First-principles data

BaYAgS2Se (Cmcm), Sb_Se, 1 in 6 / GGA-PBEsol (remark: doubtful: the moment doesn't fit the electron count, so bands are partly filled on this k-mesh) / total spin moment per cell 0.750 Bohr magnetons / highest spin magnetic moment among all atomic sites 0.160 Bohr magnetons
2H-barium nickelate (P63/mmc) / HISS+SOC / calculated VBM–CBM gap 3.97 eV
SrH2S2 (P-3m1) / HSEsol / calculated smallest direct gap 4.637 eV / harmonic mean of the directional hole effective masses 0.851 m_0
FrZnAs (P-6m2), Ag_Zn, 1 in 12 / r²SCAN / lattice parameter a 4.273 angstrom / c 6.059 angstrom / mean distance between the dopant and its 3 nearest neighbours 2.584 angstrom / ΔV/V (per-atom volumes) 0.656 %
CoAgAl2 (I-4m2), (1 0 0) surface, 9.1 Å film / GGA-PBEsol / calculated VBM–CBM gap 0.00 eV
CrNi4 (I4/m), (001) surface, 5.2 Å film / r²SCAN / average DOS within approximately ±0.2 eV of the Fermi level 1.371 states/eV per atom / DOS spin polarization near E_F -16.43 % / highest spin magnetic moment among all atomic sites 3.691 Bohr magnetons
YTaN2 (P63/mmc), (11-20) surface, 6.3 Å film / r²SCAN / average nearest-neighbor distance ⟨d_NN⟩ 2.114 angstrom / geometric slab thickness excluding atomic radii 5.200 angstrom / closest atom–atom distance 1.954 angstrom
PtSeTe (C2/m), Sb_Te, 1 in 12 / N12 (remark: doubtful: it includes the strain energy of another functional's geometry) / ΔE_sub -0.02 eV
ScTi7In2C4P2 (Cm), close pair / GGA-PBEsol / average DOS within approximately ±0.4 eV of the Fermi level 0.516 states/eV per atom / pair interaction energy E_int (negative values indicate attraction) 0.236 eV
In4Ga2TeSe5 (P3m1), Ge_Ga (next to 1 In and 3 Se), 1 in 6 / PBEsol+D3 (remark: doubtful) / total spin moment per cell 0.250 Bohr magnetons / highest spin magnetic moment among all atomic sites 0.031 Bohr magnetons
MgCdSeTe (R3m) / PET-MAD-S 1.6 (machine-learned potential) / G_H 15.36 GPa / E_Hill 41.09 GPa / VRH Poisson's ratio 0.338 / isotropic aggregate V_P 3.680 km s⁻¹ / isotropic aggregate V_S 1.821 km s⁻¹ / Debye temperature from elastic wave velocities 194.2 K
Pt2GeSn (Pmmn), (1 0 0) surface, 6.0 Å film / LDA (remark: doubtful: it includes the strain energy of another functional's geometry) / surface energy γ 1.36 J m-2